chalcopyrite AgAlSe2, -2% uniaxial strain along [100] by DFT (r2SCAN) -> unit cell dimension c 11.04 Å, ρ 4.956 g/cc, ⟨d_NN⟩ 2.460 Å, shortest center-to-vertex distance in the Ag coordination polyhedron 2.654 Å, maximum distance from Ag to its first-shell neighbors 2.659 Å, average transverse strain 0.831 %; vs expt.: unstrained AgAlSe2 (chalcopyrite, I-42d): a = 5.968, c = 10.77 Å (298 K), density 5.07 g/cm³ (X-ray)
CsKHfF6 (P312) by DFT (r2SCAN) (remark: doubtful: two programs disagree under PBEsol) -> unit cell dimension c 5.793 Å, Hf-site bond length averaged over the 6 nearest neighbours 2.007 Å
TiNbAu (P4/nmm), +1.6% uniaxial strain along [100] by DFT (r2SCAN) -> unit cell dimension c 9.212 Å, ρ 10.80 g/cc, ⟨d_NN⟩ 2.767 Å, shortest center-to-vertex distance in the Nb coordination polyhedron 2.801 Å, maximum distance from Nb to its first-shell neighbors 3.392 Å, average transverse strain -0.551 %
Mg4CuGa (I422), -1.5% biaxial strain in the (100) plane by DFT (r2SCAN) -> unit cell dimension c 5.096 Å, ρ 3.415 g/cc, ⟨d_NN⟩ 2.709 Å, shortest center-to-vertex distance in the Cu coordination polyhedron 2.548 Å, maximum distance from Cu to its first-shell neighbors 2.804 Å, out-of-plane strain ε_⊥ for the (100) orientation 2.029 %